Calculated properties

Formula  Space group  Functional  Largest atomic spin magnetic moment [μ_B]
GdCuOSe  P4/nmm  vdW-DF2  6.731